When Hf3Mn4Ta (space group P4/mmm, No. 123) is calculated with r²SCAN, the magnetization M is 0.67 μB/atom. When LaGaSe2 (space group P21/m) is calculated with r2SCAN+rVV10, the theoretical VBM–CBM gap is 0.29 eV. When VIrAl2 (space group P4/mmm) is calculated with r²SCAN, the mean imaginary part of the interband dielectric function from 800 to 2500 nm is 20. When InPt2Ti (space group Pmmn, No. 59) is calculated with r²SCAN, the mean Bader effective charge Q_B of Pt is -1.11 e, the mean Bader effective charge Q_B of Ti is 1.55 e and the mean Bader effective charge Q_B of In is 0.66 e. When Cs2S5U2 (space group Cmce, No. 64) is calculated with r2SCAN+rVV10, the zz component of the Cs electric-field-gradient tensor in its principal axis system is -11.1 ×10²¹ V/m², the asymmetry parameter η of the Cs EFG tensor is 0.42, the Cs quadrupolar coupling magnitude is 0.920 MHz and the highest Cs NQR frequency is 0.193 MHz. We ran r²SCAN on Ag2MgGeS4 (space group I-4) and found that its effective mass of conduction electrons within the a–b plane is 0.24 m_0 and its effective mass of electrons along the crystallographic c axis is 0.24 m_0. We ran r2SCAN+U on CoFe2O6Pa (space group Pc, No. 7) and found that its zz component of the Co electric-field-gradient tensor in its principal axis system is 8.34 ×10²¹ V/m², its asymmetry parameter η of the Co EFG tensor is 0.58, its Co quadrupolar coupling magnitude is 84.7 MHz and its highest Co NQR frequency is 17.5 MHz. When ε-AuSn2 is calculated with r²SCAN, the single-crystal elastic constant C44 is 17.0 GPa, the single-crystal elastic constant C55 is 23.5 GPa and the single-crystal elastic constant C66 is 23.9 GPa. We ran r2SCAN+rVV10 on C8H17ClF2N3O2P (space group P-1, No. 2) and found that its hole effective mass m_h* at 19° to the [10−1] axis is 19 m_0. When MgZn2-type Re2Tb is calculated with r²SCAN, the colour parameter L* is 82, the a* (CIELAB colour) is 0.00, the b* value is 5 and the C* is 5. When Rh4SbSi3 (space group Pm, No. 6) is calculated with r²SCAN, the DOS(E_F) (with SOC) is 0.20 per eV per atom. When CeNa2Se4U (space group P2/m, No. 10) is calculated with r2SCAN+rVV10, the Se 4p orbital occupancy per atom is 4.7 and the DOS-weighted average of E − E_VBM over occupied Se 4p states is -3.28 eV.